tetragonal Hg1 Ru1 Zr2 in P4/mmm, tetragonal | PET-MAD-S 1.6 (machine-learned potential) | heat of formation: -0.42 eV per atom
orthorhombic barium tritelluride (BaTe3) in Cmcm, orthorhombic | GGA-PBEsol (remark: without LO-TO splitting) | top zone-centre optical mode: 181 1/cm
rhombohedral Br2 Ca1 N2 Sr3 in R-3m, rhombohedral | GGA-PBEsol | Debye temperature from elastic wave velocities: 329.8 K
InGa3PSb3 in R3m | OFR2 | heat of formation: -0.19 eV per atom
Pb2TiNbO6 in P4/mmm | r²SCAN+rVV10+SOC | theoretical E_g: 0.00 eV
trigonal C3 Nb1 Ta2 V3 in P3m1, trigonal | PET-OMat-S (machine-learned potential) | minimum optical phonon frequency ω_min at the Γ point (imaginary modes negative): 47.34 1/cm
CaMg2H6 in P4/mmm, +1.6% biaxial strain in the (110) plane | HSE06 hybrid DFT | theoretical minimum vertical band gap: 3.467 eV
orthorhombic Ba2 Ir2 Zn1 in Immm, orthorhombic | PET-OMat-S (machine-learned potential) | heat of formation: -0.19 eV per atom
monoclinic Br1 H4 I1 Na6 in C2/m, monoclinic | GGA-PBEsol (remark: doubtful) | CBM effective mass: 0.53 m_e
ScTiRh in P-62m | r2SCAN meta-GGA (remark: doubtful) | ab-plane electron-phonon resistivity at 300 K: 284.7 μΩ·cm | phonon resistivity ρ_ph parallel to c at T = 300 K: 92.83 μΩ·cm | λ_ep: 1.231 | electronic mean free path at T = 300 K: 1.071 nm
orthorhombic As1 Ga3 In1 P1 Sb2 in Pmm2, orthorhombic, [001] axis strained by -3%, remaining dimensions unchanged | r2SCAN meta-GGA | minimum optical phonon frequency ω_min at the Γ point (imaginary modes negative): 56.70 1/cm
SrCaMgAsP in Cmc21 | DFT-LDA | heat of formation: -1.14 eV per atom
rhombohedral Mg1 S3 Si1 in R-3, rhombohedral | WC (remark: doubtful: it includes the strain energy of another functional's geometry) | heat of formation: -0.91 eV per atom
tetragonal In1 N2 Y1 in I-42d, tetragonal | PBEsol on HSE06 bands+SOC | directionally averaged electron mobility at 300 K: 405.4 cm² V⁻¹ s⁻¹ | electron mobility (⊥ c, 300 K): 396.9 cm² V⁻¹ s⁻¹ | c-axis electron mobility μ_n (300 K): 422.6 cm² V⁻¹ s⁻¹
orthorhombic Ag1 Au2 Cu1 in Cmmm, orthorhombic | r2SCAN meta-GGA | mean density of states in a window of roughly ±0.2 eV centred on E_F: 0.283 states/eV per atom | Fermi velocity averaged over the Fermi surface: 11.50 10⁵ m/s | direction-averaged Drude plasma frequency: 8.275 eV | directionally averaged resistivity–mean free path product: 9.234 10⁻¹⁶ Ω m²
Ag3Ga in Pm-3m | WC+SOC | mean density of states in a window of roughly ±0.2 eV centred on E_F: 0.320 states/eV per atom | Fermi velocity averaged over the Fermi surface: 11.18 10⁵ m/s
hexagonal ordered W0.5Mo0.5S2 in P-6m2, hexagonal, uniaxial strain ε = -2% along [11-20] | GFN1-xTB (tight binding) (remark: doubtful: it relaxed to a cell whose proportions differ from the given one's by over 8%) | atomic volume: 17.1 Å3/atom
hexagonal Al1 Au1 La1 in P-62m, hexagonal | SevenNet-0 (machine-learned potential) | heat of formation: -0.75 eV per atom
ZnGaAsO in Pca21 | SevenNet-l3i5 (machine-learned potential) (remark: without LO-TO splitting) | top zone-centre optical mode: 401 1/cm
GaAl5N4P2 in P3m1 | PET-OMAD-S (machine-learned potential) | heat of formation: -0.85 eV per atom
Zr4InGeN2 in P-6m2 | rVV10 | atomic volume: 17.1 Å3/atom
rhombohedral Br6 In1 Na1 Sr2 in R3, rhombohedral | r2SCAN meta-GGA | a-axis lattice constant: 7.835 angstrom | cell length c: 20.68 angstrom | D_calc: 3.590 g/cm^3 | mean nearest-neighbour distance: 3.039 angstrom | average distance between Br and its 4 nearest neighbours: 3.116 angstrom
rhombohedral In1 Rb1 S2 in R-3m, rhombohedral | AM05 (remark: without LO-TO splitting) | top zone-centre optical mode: 275 1/cm
monoclinic Ca2 Mo1 O5 in C2, monoclinic | HSEsol | atomic volume: 14.6 Å3/atom
Au2ZnGeSe4 in I-4 | HSE06 hybrid DFT | atomic volume: 24.5 Å3/atom
hexagonal Mg7 Sn1 in P-6m2, hexagonal | SCAN | atomic volume: 22.4 Å3/atom
V2TaNbC4 in Pmm2 | GGA-PBEsol | heat of formation: -0.55 eV per atom
orthorhombic H1 Mg1 N1 in Ama2, orthorhombic | HSE06 hybrid DFT | a-axis lattice constant: 5.530 angstrom | unit-cell parameter b: 4.566 angstrom | cell length c: 4.529 angstrom | D_calc: 2.284 g/cm^3 | mean nearest-neighbour distance: 1.394 angstrom | average distance between Mg and its 4 nearest neighbours: 2.126 angstrom
orthorhombic Hf1 P2 Sc2 in Immm, orthorhombic | HSE06 hybrid DFT | atomic volume: 20.4 Å3/atom
monoclinic Al2 As5 Ga4 P1 in Cm, monoclinic | optB88-vdW | theoretical E_g: 0.97 eV
monoclinic Bi1 Ga1 S3 in P21/m, monoclinic | GGA-PBEsol | bulk modulus B: 41 GPa
Cs2AgCl7 in I4/mmm, +2.4% uniaxial strain along [001] | BEEF-vdW | atomic volume: 34.9 Å3/atom